DFT results

formula; symmetry; theory; V/N [Å³ per atom]
YNiCu2Ga4; R-3m; r2SCAN; 15.6